compound & space group & method & volume per atom [Å^3/atom] \\
\hline
SrAl$_{2}$TiO$_{6}$ & P4/mmm & DFT-PBEsol & 9.9 \\